* fluorinated monoclinic HfO2(-111), with 18.3 F per nm², ligand transfer F* + B(CH3)3 → CH3* + BF(CH3)2, which hands CH3 to a top Hf atom (originally bonded to 5 F and 3 O), 1.31 nm² cell: transition-state theory on RPBE//r2SCAN+rVV10 (remark: r2SCAN+rVV10 missed its lab check on barriers; the starting site has a lower form; the surface is metastable, as it has a lower form) log10(rate/s⁻¹) per free site, from the gas at 1 Torr and 150 °C -25.1, log10(rate/s⁻¹) per free site, from the gas at 1 Torr and 250 °C -20.4, log10(rate/s⁻¹) per free site, from the gas at 1 Torr and 350 °C -17.2